Computed values

When cubic CoGe$_{7}$ (P-43m) is calculated with r2SCAN meta-GGA, the largest atomic moment is 1.43 μB, the magnetisation is 0.00 T, the size of the spin polarisation at Fermi level is 0.00 % and the lead of parallel spins over the best other order is -5 meV per magnetic atom.